* splitting of a free SiFCl2 molecule into neutral SiFCl and Cl fragments: r²SCAN-D4//ωB97X-D3(BJ) (remark: not checked against measurements) bond dissociation energy D_0 3.08 eV
* gas-phase dissociation Co(allyl)(CO) → Co(allyl) + CO: ωB97M-V//ωB97X-D3(BJ) (remark: not checked against measurements) bond dissociation energy D_0 1.68 eV
* gas-phase dissociation GeMe4 → GeMe3 + CH3: CCSD(T)//ωB97X-D3(BJ) (remark: not checked against measurements) bond dissociation energy D_0 3.48 eV
* the gas-phase dissociation SiH2(tBu) → SiH(tBu) + H: CCSD(T)//ωB97X-D3(BJ) (remark: not checked against measurements) bond dissociation energy D_0 2.90 eV
* gas-phase NbO(OH) fragmentation yielding NbO and OH: B2GP-PLYP-D3(BJ)//ωB97X-D3(BJ) (remark: not checked against measurements) bond dissociation energy D_0 4.68 eV
* the gas-phase dissociation BF2(OH2) → BF2 + H2O: ωB97M-V//ωB97X-D3(BJ) (remark: not checked against measurements) bond dissociation energy D_0 0.22 eV
* gas-phase dissociation TiCl3(NEtMe) → TiCl2(NEtMe) + Cl: ωB97M-V//ωB97X-D3(BJ) (remark: not checked against measurements) bond dissociation energy D_0 3.97 eV
* splitting of a free ZrHCl molecule into neutral ZrCl and H fragments: B2GP-PLYP-D3(BJ)//ωB97X-D3(BJ) (remark: not checked against measurements; a ground state's spin is unsure) bond dissociation energy D_0 3.08 eV
* gas-phase SiH2(OH) fragmentation yielding SiH2 and OH: PBE0-D3(BJ)//ωB97X-D3(BJ) (remark: not checked against measurements) bond dissociation energy D_0 4.31 eV
* splitting of NCl(g) into atomic nitrogen and atomic chlorine: ωB97M-V//ωB97X-D3(BJ) (remark: not checked against measurements) bond dissociation energy D_0 2.83 eV
* splitting of a free SbFCl2 molecule into neutral SbCl2 and F fragments: PBE0-D3(BJ)//ωB97X-D3(BJ) (remark: not checked against measurements) bond dissociation energy D_0 4.48 eV
* splitting of a free SOI2 molecule into neutral SOI and I fragments: B2GP-PLYP-D3(BJ)//ωB97X-D3(BJ) (remark: not checked against measurements) bond dissociation energy D_0 1.05 eV